DFT results

RPBE ΔSCF on r²SCAN+rVV10 geometries run on bare Ta(110), N atom (in C6H18N3Si; bonded to 2 C and Si) of reacted SiH(NMe2)3 (split into C6H18N3Si (on Ta) and H (on Ta)), coverage 0.81 per nm² (remark: not checked against measurements; other products may be lower) finished: core-level N 1s binding-energy shift (relative to N bonded to 2 C and Si in gaseous SiH(NMe2)3, after adding the adsorbate-free surface's work function) = -0.51 eV
PBEsol ΔSCF on r²SCAN+rVV10 geometries run on bare β-Ga2O3(010), N atom (in C2H6N; bonded to 2 C, and to Ga of the surface) of reacted SiH(NMe2)3 (split into C4H12N2Si (on Ga and O), H (on Ga) and C2H6N (on Ga)), coverage 0.73 per nm² (remark: not checked against measurements; the surface is metastable, as it has a lower form; other products may be lower) finished: core-level N 1s binding-energy shift (relative to N bonded to 2 C and Si in gaseous SiH(NMe2)3) = -0.13 eV
HSE06 ΔSCF on r²SCAN+rVV10 geometries run on hydroxylated monoclinic ZrO2(-111), with 4.5 bridging OH per nm², N atom (in C4H11N2Zr; bonded to 2 C and Zr, and to Zr of the surface) of the adsorbed product of the step O-Zr(NMe2)3* → O-Zr(NMe2)(NMeCH2)* + HNMe2 (earlier: Zr(NMe2)4 binds at O-H and loses NMe2 as HNMe2), coverage 0.75 per nm² (remark: not checked against measurements; the product may have lower forms) finished: core-level N 1s binding-energy shift (relative to N bonded to 2 C and Zr in gaseous Zr(NMe2)4) = -0.19 eV
PBEsol ΔSCF on r²SCAN+rVV10 geometries run on bare AlN(10-10) surface, N atom (in C2H8NSi; bonded to 2 C and Si, and to Al of the surface) of reacted SiH3(NMe2) (split into C2H8NSi (on Al and N) and H (on Al)), coverage 1.08 per nm² (remark: not checked against measurements; other products may be lower) finished: core-level N 1s binding-energy shift (relative to N bonded to 2 C and Si in gaseous SiH3(NMe2)) = 0.43 eV
HSE06 ΔSCF on r²SCAN+rVV10 geometries run on α-cristobalite SiO2(101) slab with a surface F density of 4.9 atoms/nm², N atom (in C6H18N3Zr; bonded to 2 C and Zr, and to Si of the surface) of reacted Zr(NMe2)4 (split into C6H18FN3Zr (with F from the slab, on O and Si) and C2H6N (on Si)), coverage 0.61 per nm² (remark: not checked against measurements; other products may be lower) finished: core-level N 1s binding-energy shift (relative to N bonded to 2 C and Zr in gaseous Zr(NMe2)4) = 2.40 eV
r²SCAN ΔSCF run on wurtzite gallium mononitride (P6_3mc), substitutional Al impurity at the Ga site complexed with a substitutional Li impurity at the Ga site, charge -2, atom: N with 1 Al at 1.82 Å, 2 Ga at 1.88 to 1.89 Å and 1 Li at 2.05 Å, 1.8 Å from the defect (remark: such values missed their lab check) finished: core-level N 1s binding-energy shift (relative to the perfect crystal) = -1.91 eV, initial-state part of the N 1s shift (relative to the perfect crystal) = -2.14 eV, final-state (screening) part of the N 1s shift (relative to the perfect crystal) = 0.23 eV
PBEsol ΔSCF on r²SCAN geometries run on monoclinic hafnium(IV) oxide, substitutional Ta impurity at the Hf site complexed with the N interstitial, charge 0, on the O site with 3 Hf at 2.04 to 2.14 Å, atom: N with 1 O at 1.49 Å, 1 Ta at 2.04 Å and 2 Hf at 2.16 to 2.22 Å, part of the defect (remark: such values missed their lab check) finished: core-level N 1s binding-energy shift (relative to N on O's site at charge -1) = 2.61 eV
PBEsol ΔSCF on r²SCAN+rVV10 geometries run on bare Ir(111), N atom (in C2H6N; bonded to 2 C, and to 2 Ir of the surface) of the adsorbed product of the step Ti(NMe2)4 → Ti(NMe2)3* + NMe2*, coverage 0.98 per nm² (remark: not checked against measurements; the product may have lower forms) finished: core-level N 1s binding-energy shift (relative to N bonded to 2 C and Ti in gaseous Ti(NMe2)4, after adding the adsorbate-free surface's work function) = 1.55 eV